SiSn [Pnnm], (100) surface, 12.0 Å film, hydrogen-capped
functional: LAK
remark: doubtful: it includes the strain energy of another functional's geometry
surface energy relative to the bulk and H2 molecules: 0.433 J/m²